Computed values

La$_{4}$SeS$_{3}$O$_{4}$ (Cm, no. 8) | vdW-DF2 (remark: doubtful: it includes the strain energy of another functional's geometry) | formation energy referenced to the Cmce phases of LaSO and LaSeO: 4.381 meV per atom